Q: What does transition-state theory on optB88-vdW//r2SCAN+rVV10 give for the reaction Ge-H* + MoOCl4 → Ge-MoOCl3* + HCl on Si0.5Ge0.5(100):OH,H with OH on Si and H on Ge in each dimer, alternating sides along the row (A = 1.22 nm², P = 10 Pa) (remark: r2SCAN+rVV10 missed its lab check on sticking probabilities; an electron probably moves on adsorption; one random arrangement of the alloy; with estimated vibrations)?
A: The log10 of net reaction events per site per second at 150 °C, disregarding competing reactions is 1.6, the log10 of net reaction events per site per second at 250 °C, disregarding competing reactions is 3.6, the log10 of net reaction events per site per second at 350 °C, disregarding competing reactions is 4.1 and the log10 of net reaction events per site per second at 450 °C, disregarding competing reactions is 4.1.

Q: What does transition-state theory on r2SCAN+rVV10 give for the reaction Ru(acac)2(CO)2 → Ru(acac)(CO)2* + acac* (Ru(acac)2(CO)2 = bis(acetylacetonato)dicarbonylruthenium) on hydroxylated m-ZrO2(-111) with 4.5 bridging OH/nm² (A = 1.33 nm², P = 10 Pa) (remark: this method missed its lab check on sticking probabilities; a higher saddle may lie on the way; crowded by its periodic images; includes a rearrangement of the surface; the adsorbed molecule has a nearly broken bond; the product can fall back, so it assumes a further step that takes 1 s)?
A: The log10 of net reaction events per site per second at 150 °C, disregarding competing reactions is -3.0, the log10 of net reaction events per site per second at 250 °C, disregarding competing reactions is 0.2, the log10 of net reaction events per site per second at 350 °C, disregarding competing reactions is -0.1 and the log10 of net reaction events per site per second at 450 °C, disregarding competing reactions is -2.4.

Q: What does transition-state theory on r2SCAN+rVV10 give for the reaction [C4H9S]* + RuCpEt(CO)2 → [C4H9S]Ru(C5H5)Et(CO)* + CO (RuCpEt(CO)2 = dicarbonyl(cyclopentadienyl)(ethyl)ruthenium) at a full inhibitor layer of butanethiol (bound by BuSH → C4H9S* + ½ H2; 5.6 per nm²), less one molecule per cell, on bare TiN(100) (1.78 nm² cell, gas at 10 Pa) (remark: not checked against measurements; a higher saddle may lie on the way; from a constrained structure, not a true saddle; its electronic state is in doubt; other bonds change too; the reference layer relaxed to a lower form; with estimated vibrations)?
A: The log10 of net reaction events per site per second at 150 °C, disregarding competing reactions is -35.9, the log10 of net reaction events per site per second at 250 °C, disregarding competing reactions is -29.4 and the log10 of net reaction events per site per second at 350 °C, disregarding competing reactions is -25.0.

Task: estimate the transition-state theory on rev-vdW-DF2//r2SCAN+rVV10 result for the reaction C3H7ClSi* → C3H7* + ClSi* at a full inhibitor layer of trichloro(propyl)silane (bound by Si(nPr)Cl3 → SiC3H7Cl* + 2 Cl*; 1.3 per nm²) on Ru(0001) (clean surface) (in-plane cell area 1.57 nm²) (remark: r2SCAN+rVV10 missed its lab check on layers' densities and losses; a higher saddle may lie on the way; an unconfirmed saddle; the product can fall back, so it assumes a further step that takes 1 s; the products may lie far above their lowest places; with estimated vibrations).
Answer: log10 of net reaction events per site per second at 150 °C, disregarding competing reactions -3.2, log10 of net reaction events per site per second at 250 °C, disregarding competing reactions -2.6, log10 of net reaction events per site per second at 350 °C, disregarding competing reactions -2.2 and log10 of net reaction events per site per second at 450 °C, disregarding competing reactions -1.9

Q: What does transition-state theory on HSE06-D3(BJ)//r2SCAN+rVV10 give for the reaction O-[C4H12NSi]* + Ru(EtCp)2 → O-Ru(EtCp)* + [C4H12NSi]EtCp (Ru(EtCp)2 = bis(ethylcyclopentadienyl)ruthenium) at a full inhibitor layer of bis(dimethylamino)dimethylsilane (bound by SiMe2(NMe2)2 + H* → SiC4H12N* + C2H7N; 2.0 per nm²), less one molecule per cell, on amorphous MoO3 slab with a surface OH density of 4.1 per nm², modeling the native oxide on molybdenum (A = 1.46 nm², P = 10 Pa) (remark: not checked against measurements; from a constrained structure, not a true saddle; its electronic state is in doubt; one patch of a glass that a learned potential made; the adsorbed precursor is ionized, so this holds only at about one per cell; with estimated vibrations)?
A: The log10 of net reaction events per site per second at 150 °C, disregarding competing reactions is -36.0, the log10 of net reaction events per site per second at 250 °C, disregarding competing reactions is -29.3 and the log10 of net reaction events per site per second at 350 °C, disregarding competing reactions is -24.7.

Q: What does transition-state theory on rev-vdW-DF2//r2SCAN+rVV10 give for the reaction Mo(CO)6 → Mo(CO)5* + CO* at a full inhibitor layer of N,N-dimethylaniline (bound by PhNMe2 → C8H10N* + ½ H2; 2.0 per nm²), less one molecule per cell, on Mo(110) (clean surface) (A = 1.54 nm², P = 10 Pa) (remark: not checked against measurements; an unconfirmed saddle; the product can fall back, so it assumes a further step that takes 1 s; with estimated vibrations)?
A: The log10 of net reaction events per site per second at 150 °C, disregarding competing reactions is 2.5, the log10 of net reaction events per site per second at 250 °C, disregarding competing reactions is 2.3 and the log10 of net reaction events per site per second at 350 °C, disregarding competing reactions is 2.2.

Task: estimate the transition-state theory on optB88-vdW//r2SCAN+rVV10 result for the reaction C4H9S* → C4H9* + S* at a full inhibitor layer of butanethiol (bound by BuSH → C4H9S* + ½ H2; 5.3 per nm²) on (110)-oriented W with a (2×1) superstructure of O in threefold hollows (one O per two surface W atoms) (in-plane cell area 1.70 nm²) (remark: r2SCAN+rVV10 missed its lab check on layers' densities and losses; a product that is written as adsorbed lies loose; the loss may only thin the layer; the product can fall back, so it assumes a further step that takes 1 s; the product is barely a minimum; the products may lie far above their lowest places; with estimated vibrations).
Answer: log10 of net reaction events per site per second at 150 °C, disregarding competing reactions -10.4, log10 of net reaction events per site per second at 250 °C, disregarding competing reactions -8.4, log10 of net reaction events per site per second at 350 °C, disregarding competing reactions -7.0 and log10 of net reaction events per site per second at 450 °C, disregarding competing reactions -6.0

Task: estimate the transition-state theory on optB88-vdW//r2SCAN+rVV10 result for the reaction MoCl5 → MoCl4* + Cl* at a full inhibitor layer of phenylphosphonic acid (bound by PhPO3H2 + OH* → PC6H6O3* + H2O; 3.6 per nm²) on amorphous Al2O3 with 7.2 OH per nm² (1.11 nm² cell, gas at 10 Pa) (remark: not checked against measurements; a higher saddle may lie on the way; an unconfirmed saddle; one patch of a glass that a learned potential made; the product can fall back, so it assumes a further step that takes 1 s; the slab has a lower form; with estimated vibrations).
Answer: log10 of net reaction events per site per second at 250 °C, disregarding competing reactions -23.1, log10 of net reaction events per site per second at 400 °C, disregarding competing reactions -21.0 and log10 of net reaction events per site per second at 550 °C, disregarding competing reactions -19.7

Task: estimate the transition-state theory on HSE06-D3(BJ)//r2SCAN+rVV10 result for the reaction Ru(chd)(CO)2* + H2 → Ru(chd)(CO)(H2)* + CO on a-HfO2 (6.7 OH nm⁻²) bearing Ru(chd)(CO)2* from Ru(chd)(CO)3 → Ru(chd)(CO)2* + CO (A = 1.19 nm², P = 10 Pa) (remark: not checked against measurements; one patch of a glass that a learned potential made; with estimated vibrations).
Answer: log10 of net reaction events per site per second at 150 °C, disregarding competing reactions -13.9, log10 of net reaction events per site per second at 250 °C, disregarding competing reactions -10.6, log10 of net reaction events per site per second at 350 °C, disregarding competing reactions -8.4 and log10 of net reaction events per site per second at 450 °C, disregarding competing reactions -6.8

Q: What does transition-state theory on r2SCAN+rVV10 give for the reaction Ru(acac)3 → C15H20O6Ru* + H* (by C-H scission; Ru(acac)3 = tris(acetylacetonato)ruthenium) on Cu(111) (clean surface) (A = 1.48 nm², P = 10 Pa) (remark: this method missed its lab check on sticking probabilities; a lower, reacted state exists; assumes that the H is carried off; with estimated vibrations)?
A: The log10 of net reaction events per site per second at 150 °C, disregarding competing reactions is 1.3, the log10 of net reaction events per site per second at 250 °C, disregarding competing reactions is 0.2, the log10 of net reaction events per site per second at 350 °C, disregarding competing reactions is -0.6 and the log10 of net reaction events per site per second at 450 °C, disregarding competing reactions is -1.1.

Q: What does transition-state theory on r2SCAN+rVV10 give for the reaction MoCl5 → MoCl4* + Cl* at a full inhibitor layer of aniline (bound by aniline + OH* → C6H6N* + H2O; 4.9 per nm²), less one molecule per cell, on OH-terminated wurtzite ZnO(0001) with a bridging hydroxyl density of 5.6 nm⁻² (A = 1.44 nm², P = 10 Pa) (remark: not checked against measurements; from a constrained structure, not a true saddle; in the adsorbed product the ligand only bridges to the surface; other bonds change too; the adsorbed precursor is ionized, so this holds only at about one per cell; the inhibitors move aside, over an unknown barrier; the polar slab has an unscreened field; the product can fall back, so it assumes a further step that takes 1 s; the top may be a constrained point on the way into the layer; the top of the way in, as none of the reaction's own was located; with estimated vibrations)?
A: The log10 of net reaction events per site per second at 250 °C, disregarding competing reactions is -2.2, the log10 of net reaction events per site per second at 400 °C, disregarding competing reactions is -5.0 and the log10 of net reaction events per site per second at 550 °C, disregarding competing reactions is -6.7.

Task: estimate the transition-state theory on HSE06-D3(BJ)//r2SCAN+rVV10 result for the reaction Ru(C5H5)(CO)2* + H2 → RuH(CO)2* + CpH on amorphous Ta2O5 with 4.7 OH per nm² after RuCpEt(CO)2 chemisorption by O-H* + RuCpEt(CO)2 → O-Ru(C5H5)(CO)2* + C2H6 (A = 1.27 nm², P = 10 Pa) (remark: not checked against measurements; a higher saddle may lie on the way; one patch of a glass that a learned potential made; other bonds change too; the slab has a lower form).
Answer: log10 of net reaction events per site per second at 150 °C, disregarding competing reactions -12.4, log10 of net reaction events per site per second at 250 °C, disregarding competing reactions -9.6, log10 of net reaction events per site per second at 350 °C, disregarding competing reactions -7.7 and log10 of net reaction events per site per second at 450 °C, disregarding competing reactions -6.4